Simulation summary

Ba4Sn2SeS7 [P1] / HSE06 (remark: doubtful) / hole mass (harmonic mean over directions) 0.637 m_e
CoV [Pm-3m] / MS-B86bl / calculated band gap 0.0 eV
zincblende AlP, +0.5% biaxial strain in the (110) plane / OFR2 / calculated band gap 1.6 eV; vs lab value: unstrained AlP (F-43m): band gap = 2.45 eV (300 K)
ordered Cd0.2Zn0.8O [R3m] / TPSSh / calculated smallest direct gap 1.034 eV
ZrMo2O8 [C2/c] / LC-ωPBE / calculated smallest direct gap 9.932 eV
Cs2SF4Cl2 [I4/m] / AM05 / formation energy -1.7 eV per atom
Ba2YO4 [I4/mmm] / r2SCAN+SOC / volume 18 Å³ per atom
TiVB4 [P6/mmm] / GGA-PBEsol / phonon-limited resistivity at 300 K 7 μΩ cm
CsInC2S6 [R-3] / HSE12s / calculated band gap 1.6 eV
Ta3Nb [Fm-3m] / rev-vdW-DF2 / bulk modulus 191 GPa
CaYPt2 [P4/mmm], +0.75% uniaxial strain along [001] / rSCAN / density of states within about 0.2 eV of the Fermi level 0.421 states/eV per atom
CaNb2O6 [C2/m], -1% biaxial strain in the (001) plane / HSEsol / calculated band gap 5.4 eV
ordered Ta0.75Nb1.25Mo [I4/mmm] / optB88-vdW / formation energy -0.1 eV per atom
Nb2TiSiC4 [P3m1], +3% shear strain between [1-100] and [0001] / r²SCAN / lowest optical phonon at the zone centre (negative if imaginary) 85.86 cm⁻¹
NaScCdCl6 [P3] / GGA-PBEsol / calculated smallest direct gap 2.735 eV
BaPdInGa [R3m] / r2SCAN+SOC / formation energy -0.6 eV per atom
PrIrSi [P4/nmm] / GGA-PBEsol / volume 19 Å³ per atom
PbRuTeO6 [P312] / r²SCAN / calculated band gap 0.3 eV
rock-salt TiN [Fm-3m], +1% biaxial strain in the (001) plane / r²SCAN / density 5.335 g/cm³ / mean distance to the nearest neighbour 2.108 Å / shortest distance from Ti to its first shell of neighbours 2.108 Å / longest distance from Ti to its first shell of neighbours 2.137 Å / strain normal to the (001) plane -0.397 %; vs lab value: unstrained TiN (face-centred cubic, Fm-3m): density = 5.43 g/cm³
Sr2SeH2 [I4/mmm], on the lattice of Sr2TeH2 / GGA-PBEsol (remark: without LO-TO splitting) / highest zone-center phonon 859 cm⁻¹
ordered In0.2Al0.8N [Imm2] / PET-MAD-S 1.6 (machine-learned potential) / bulk modulus 187 GPa
ZrSi2N4 [R3m] / HSEsol / calculated smallest direct gap 3.253 eV
LiMgSeCl [R3m] / GGA-PBEsol / long-wavelength refractive index (mean over directions) 1.881 / birefringence (extraordinary less ordinary index) -0.111
CuAu5As2 [I4/mmm] / GGA-PBEsol (remark: doubtful: two programs disagree under PBEsol) / hole mass (harmonic mean over directions) 0.101 m_e